formula	symmetry	case	theory	remark	formation energy per atom [eV/atom]
orthorhombic Hg3STe2	Imm2	-	DFT (r2SCAN)	-	-0.18
orthorhombic AlB4P5	Imm2	-	RPA@r2SCAN	-	-0.41
tetragonal OsIn3	P42/mnm	-	N12	doubtful: it includes the strain energy of another functional's geometry	0.03
rhombohedral Ca2PtNi3	R-3m	-	WC	-	-0.43
orthorhombic Ca2PtZn2	Immm	-	DFT (r2SCAN)	doubtful: it includes the strain energy of another functional's geometry	-0.61
monoclinic TaNbIr10	C2/m	-	DFT-PBEsol	-	-0.39
tetragonal PdRuSi2	P4mm	-	hybrid DFT (HSE06)	-	-0.60
tetragonal Au3Ag4	I4/mmm	-	DFT (r2SCAN)	-	-0.03
triclinic ZnGa2SeTe3	P1	P1 site ordering, fraction of unlike pairs = 42%	DFT-PBEsol	-	-0.39
Mg3IrAu2	P4/mmm	-	DFT (r2SCAN)	-	-0.55
monoclinic WSnSe4	Cm	-	r2SCAN+rVV10	-	-0.23
tetragonal Nb7Sn	I4/mmm	-	AM05	-	-0.05
rhombohedral Mg3Al2O6	R3m	-	SevenNet-l3i5 (machine-learned potential)	-	-2.74
hexagonal MgCdZnS3	P63mc	-	SCAN+rVV10	-	-1.13
tetragonal LaSc4Ga5	P4/mmm	-	DFT-PBEsol	-	-0.62
orthorhombic Au2SnTe3	Cmc21	-	DFT (r2SCAN)	-	-0.08